Computed values

compound	symmetry	method	result
WHfC₂	P6₃/mmc, #194	r2SCAN meta-GGA	theoretical density 14.35 g/cc; atomization energy per atom 8.00 eV atom⁻¹; D(EF) 0.025 per eV per atom
Mg5In4Ga4Se17	I-4	r2SCAN+rVV10	theoretical density 4.58 g/cc; formation energy ΔEcp relative to the most competing phases 36 meV/atom; atomization energy per atom 3.51 eV atom⁻¹
Ga₂Ti₃N₂	P6₃/mmc, #194	r2SCAN meta-GGA	theoretical density 5.74 g/cc; formation energy ΔEcp relative to the most competing phases 42 meV/atom; atomization energy per atom 5.48 eV atom⁻¹; D(EF) 0.50 per eV per atom
AlMn₂Te₄	Fd3̄m, #227	r2SCAN meta-GGA	theoretical density 5.43 g/cc; formation energy ΔEcp relative to the most competing phases 52 meV/atom; atomization energy per atom 3.23 eV atom⁻¹; D(EF) 0.26 per eV per atom
LaBiO4	P21	r2SCAN meta-GGA	theoretical density 7.57 g/cc; formation energy ΔEcp relative to the most competing phases 20 meV/atom; atomization energy per atom 5.08 eV atom⁻¹
NbCu3Po4	P-43m	r2SCAN meta-GGA	theoretical density 8.20 g/cc; atomization energy per atom 3.46 eV atom⁻¹
AgAuAl2O4	R-3m	r2SCAN meta-GGA	theoretical density 7.93 g/cc; formation energy ΔEcp relative to the most competing phases 11 meV/atom; atomization energy per atom 5.24 eV atom⁻¹
CuK₄Cl₅	Cmcm, #63	r2SCAN meta-GGA	theoretical density 2.30 g/cc; formation energy ΔEcp relative to the most competing phases 37 meV/atom; atomization energy per atom 3.25 eV atom⁻¹
PbPt₂₄Ni₆Y	P4/mmm, #123	r2SCAN meta-GGA	theoretical density 18.27 g/cc; atomization energy per atom 5.54 eV atom⁻¹; D(EF) 0.90 per eV per atom
CdZnSn2N4	Pmn21	r2SCAN meta-GGA	theoretical density 6.76 g/cc; formation energy ΔEcp relative to the most competing phases 74 meV/atom; atomization energy per atom 3.50 eV atom⁻¹
AlAuIrTa	P4/nmm, #129	r2SCAN meta-GGA	theoretical density 15.58 g/cc; formation energy ΔEcp relative to the most competing phases 117 meV/atom; atomization energy per atom 6.02 eV atom⁻¹; D(EF) 0.40 per eV per atom
Sm₂CsAsS₂	P3̄m1, #164	r2SCAN+rVV10	theoretical density 5.50 g/cc; formation energy ΔEcp relative to the most competing phases 9 meV/atom